Computed values

According to AM05, a neutral native In interstitial in In₅PdZr [No. 123] (28-atom cell, from the pure elements) (remark: doubtful: it includes the strain energy of another functional's geometry) has a formation energy of 1.61 eV. At the PET-OMat-S (machine-learned potential) level, W substituting for Na (6-fold site) in Na2AuSn3 [P63/mmc] (1 in 8) shows a substitution energy of 4.01 eV. According to r2SCAN+SOC, Se on the S site (next to 3 Co and 1 S) in CuCo₃S₈ [No. 148] (1 in 16) (remark: doubtful: it includes the strain energy of another functional's geometry) has a substitution energy of 0.21 eV. According to PBEsol, N on the O site (next to 3 Ca and 3 Cd) in CdCa₂O₃ [No. 164] (1 in 12) has a net spin moment of the cell of 0.999 μB and a largest spin moment on one atom of 0.404 μB. According to PBEsol, As on the Sn site (site 1 of 4) in Sn₂Ge₃ [No. 8] (1 in 12) has a density of states within about 0.4 eV of the Fermi level of 0.179 states/eV per atom. According to HSE06, a neutral Li interstitial in Ba2ZrTiO6 [Fm-3m] (40-atom cell, from the pure elements) (remark: doubtful: it includes the strain energy of another functional's geometry) has a formation energy of 1.54 eV. At the PET-OMat-S (machine-learned potential) level, the (110) facet of Pd₄RhFe₄ [No. 139] (11.2 Å film) shows a surface energy of 1.99 J/m2. At the r2SCAN level, AlZr₃N₂ [No. 194] shows a lattice constant a of 3.227 Å and a lattice constant c of 19.82 Å.